DFT results

* ZrSiSe4 (space group I41/amd): LDA calculated energy gap 0.71 eV
* tetragonal MgLaIrGe₂ (space group No. 119), +1.2% uniaxial strain along [001]: r2SCAN average volume per atom 19.8 Å^3/atom
* triclinic C₂₄H₁₅F₆O₈PS₈ (space group No. 2): SevenNet-l3i5+D3(BJ) (machine-learned potential) (remark: doubtful: the cell isn't fully relaxed) average volume per atom 11.3 Å^3/atom
* tetragonal Cu₈SnGe (space group No. 89), +0.5% uniaxial strain along [110]: PBEsol+SOC density of states N(E) averaged over approximately EF ± 0.2 eV 0.273 states/eV per atom, strain energy 0.127 meV/atom, uniaxial stress (+ tensile, − compressive) 0.577 GPa